transition-state theory on RPBE//r2SCAN+rVV10 gives the reaction O-Al(OMe)2* + H2O → O-Al(OH)(OMe)* + MeOH (co-reactant's ligand exchange; following O-H* + Al(OMe)3 → O-Al(OMe)2* + MeOH; the grafted Al is bonded to one O and one OH of the surface) on α-cristobalite SiO2(101) with 4.9 single silanols per nm² (1.63 nm² cell) (remark: r2SCAN+rVV10 missed its lab check on barriers; the products lie above the transition state) a log10 of the rate of crossing the barrier in s⁻¹ (from the gas at 1 Torr, per free site, 400 °C) of 3.8, a log10 of the rate constant of crossing the barrier in s⁻¹ (from the adsorbed state, 100 °C) of 9.9, a log10 of the rate constant of crossing the barrier in s⁻¹ (from the adsorbed state, 200 °C) of 10.3, a log10 of the rate constant of crossing the barrier in s⁻¹ (from the adsorbed state, 300 °C) of 10.5 and a log10 of the rate constant of crossing the barrier in s⁻¹ (from the adsorbed state, 400 °C) of 10.7.